Calculated properties

When the reaction Mo(C6H6)2 → Mo(C6H6)* + C6H6 at a full inhibitor layer of bis(dimethylamino)dimethylsilane (bound by SiMe2(NMe2)2 + H* → SiC4H12N* + C2H7N; 1.8 per nm²), less one molecule per cell, on OH-terminated amorphous Al2O3 (7.2 OH nm⁻²) (in-plane cell area 1.11 nm², pressure of the gas 10 Pa) is calculated with transition-state theory on optB88-vdW//r2SCAN+rVV10 (remark: not checked against measurements; a structure isn't fully relaxed; from a constrained structure, not a true saddle; one patch of a glass that a learned potential made; the slab has a lower form; the true top may be higher; with estimated vibrations), the log10 of the reactive sticking probability at 250 °C is -16.0.
When the gas-phase ligand exchange TaF5 + BCl3 → TaClF4 + BCl2F is calculated with transition-state theory with Eckart tunneling on ωB97M-V//ωB97X-D3(BJ) (remark: not checked against measurements; overstated, as the saddle lies below the reactants), the log10 of the per-collision reaction probability at 100 °C in the high-pressure limit is -1.2, the log10 of the per-collision reaction probability at 200 °C in the high-pressure limit is -2.0, the log10 of the per-collision reaction probability at 300 °C in the high-pressure limit is -2.6 and the log10 of the per-collision reaction probability at 400 °C in the high-pressure limit is -3.0.
When the reaction MoOCl4 → MoOCl3* + Cl* on clean molybdenum (110) surface (in-plane cell area 1.12 nm², pressure of the gas 10 Pa) is calculated with transition-state theory on optB88-vdW//r2SCAN+rVV10 (remark: r2SCAN+rVV10 missed its lab check on sticking probabilities; a lower, reacted state exists; an upper limit; no saddle was found), the log10 of the reactive sticking probability at 250 °C is 0.0.
When the gas-phase reaction Si(CH3)3(OCH3) + Si(OCH3)(OSiH3)3 → Si(CH3)3(OSi(OSiH3)3) + CH3OCH3 (second reactant: a molecular model of a methoxy group; surface modeled: silica) is calculated with transition-state theory with Eckart tunneling on ωB97M-V//ωB97X-D3(BJ) (remark: not checked against measurements), the log10 of the per-collision reaction probability at 100 °C in the high-pressure limit is -50.0, the log10 of the per-collision reaction probability at 200 °C in the high-pressure limit is -41.2, the log10 of the per-collision reaction probability at 300 °C in the high-pressure limit is -35.4 and the log10 of the per-collision reaction probability at 400 °C in the high-pressure limit is -31.3.